AlN(0001) with 3/4 ML F, relative to top-layer Al, etch step *AlF + HF(g) → *AlF-F + H (on 1 N) (HF splitting its H-F bond), at a site with one Al that starts bonded to F at 1.67, N at 1.91, N at 1.93 and N at 1.93 Å, 1.00 nm² cell | r2SCAN+rVV10 (remark: the polar slab has an unscreened field; the saddle covers only a later part of the step) | Al-F distance at the transition state (a bond that the reaction forms) 1.81 Å | scissile F–H bond length in the transition structure 1.09 Å | lower bound on the magnitude of the TS imaginary frequency 790 cm⁻¹